DFT results

DD-RSH-CAM predicts that Be4Zn4S7Se (P3m1) has a theoretical E$_g$ of 4.5 eV.